Calculated properties

1. α-quartz O2Si [P3221, trigonal], defect pair of substitutional P on the Si site and substitutional P on the Si site, charge +1, spin 1/2, about C1 symmetry, nucleus: O with 1 P at 1.57 Å and 1 Si at 1.65 Å, 1.57 Å from the atom with the most spin: r²SCAN on HSE06 geometries (remark: this charge is never the stable one; in a test radical the isotropic part was over 25% off the all-electron value) isotropic ¹⁷O hyperfine coupling a -32.3 MHz, axial ¹⁷O hyperfine coupling b (A∥ = a + 2b) -7.15 MHz
2. m-HfO2, substitutional Co on the Hf site, charge +1, spin 1, about C1 symmetry, nucleus: O with 1 Co at 1.97 Å and 2 Hf at 2.36 to 2.37 Å, 1.97 Å from the atom with the most spin: DD-PBE0 on HSE06 geometries (remark: a lower, rearranged state exists; the ground state is unsure) isotropic ¹⁷O hyperfine coupling a -27.8 MHz, axial ¹⁷O hyperfine coupling b (A∥ = a + 2b) -64.6 MHz, quadrupole coupling eQVzz/h of ¹⁷O -13.0 MHz, net spin on the atom (in its Voronoi cell) 0.869 electrons